DFT results

Compound & Space group & Case & Theory & Remark & Result \\
\hline
hydroxylated anatase TiO$_{2}$ (001) facet with 4.7 singly coordinated OH groups per nm² & - & surface Ti atom (bonded to 5 O, and to O of the adsorbate; 1.6 Å below the adsorbate-free surface's top heavy atom; one of 2 alike) beside reacted MeSO3H (split into CH3O3S (on Ti) and H (on O)), coverage 0.78 per nm² & r2SCAN ΔSCF on r2SCAN+rVV10 geometries & its lab check passed, but had no case like this; the real surface's full reconstruction is left out; its calibration, in a metal, may not carry over; other products may be lower; less sure for a transition metal in a compound & core-level Ti 2p3/2 binding energy (from the vacuum level of the adsorbate-free surface, calibrated to one measured line) 463.59 eV \\
Al8Mo3 & C2/m & interstitial O next to a vacancy of Mo, vacancy on the 2a Mo site, cell with β = 101° & RPBE + defect scattering theory & not checked against measurements; only the initial slope, as a whole at.% may add far less & residual resistivity in the dilute limit (averaged over directions) 323 μΩ cm per at.% \\
amorphous In-Ga oxide (In:Ga = 2:1) & - & O atom (of a hydroxyl; neighbours In at 2.15 Å (which has 5 O), In at 2.20 Å (6 O), In at 2.25 Å (6 O); H at 0.986 Å; 0.99 Å from the defect) at interstitial H (charge +1; as a hydroxyl; nearest metals In at 2.5 Å, In at 2.7 Å, Ga at 2.7 Å, In at 2.7 Å and In at 2.9 Å), 1 eV broadening, energy scale calibrated to ZnO's measured peak & r2SCAN with half a core hole & such values missed their lab check; a learned potential made the glass & onset of the O K-edge absorption (where the cross-section reaches 0.25 Mb) 533.75 eV; centroid of the O K-edge absorption (over 528 to 548 eV) 540.09 eV; peak energy of the O K-edge absorption (1st of 3 peaks) 535.0 eV; peak energy of the O K-edge absorption (2nd of 3 peaks) 539.5 eV; peak energy of the O K-edge absorption (3rd of 3 peaks) 541.4 eV \\
amorphous Ga-Zn oxide (Ga:Zn = 1:1) & - & O atom (bonded to 1 Ga and 3 Zn; 2.92 Å from the defect) at an O vacancy holding one H (charge -1; as H on metal; the missing O was bonded to 1 Ga and 3 Zn; nearest metals Ga at 1.8 Å, Zn at 2.6 Å, Zn at 2.6 Å, Zn at 2.7 Å and Ga at 2.8 Å) & HSE06 on r2SCAN geometries & such values missed their lab check; a learned potential made the glass; metals trap two of the electrons; includes a lasting rearrangement of the glass & quadrupole coupling C_Q of ¹⁷O 3.77 MHz \\
wurtzite CdS & - & Pd$_{\mathrm{i}}$ center, with the pure elements as reservoirs & r2SCAN+rVV10 with HSE06 band edges & a lower state may be missing; not checked against measurements & formation energy with Fermi level in mid gap 1.26 eV; most stable charge with Fermi level in mid gap 0.00 e \\
the Pd vacancy on Si-terminated MnP-type PdSi(100) & - & ideal cut & DFT-PBEsol & not checked against measurements; its lowest form is Si vacancy plus Si on Pd's site; another, rearranged cut of this plane is lower; this ideal face wouldn't be stable in equilibrium & effective formation energy (against the bulk, stoichiometric crystal at 300 °C) -0.43 eV \\
tetragonal Ta & P4$_{2}$/mnm & C$_{\mathrm{i}}$ center, under 1 bar each of CH4 and H2, if no compound forms & RPBE on rescaled r2SCAN geometries & the same calculation in r2SCAN missed its lab check on heats of solution; beyond the dilute limit, so only a formal value & log10 of the solubility in C atoms per host atom (100 °C) 0.2; log10 of the solubility in C atoms per host atom (400 °C) 2.2; log10 of the solubility in C atoms per host atom (800 °C) 3.4 \\
amorphous oxide of In and Ga in the atomic ratio 1:1 & - & Ga atom (bonded to 4 O; 3.63 Å from the defect) at an O vacancy holding one H (charge +1; as H on metal; the missing O was bonded to 3 In and 1 Ga; nearest metals Ga at 1.9 Å, In at 2.3 Å, In at 2.6 Å, In at 2.7 Å and Ga at 3.6 Å) & HSE06 on r2SCAN geometries & such values missed their lab check; a learned potential made the glass & quadrupole coupling C_Q of ⁷¹Ga 12.6 MHz \\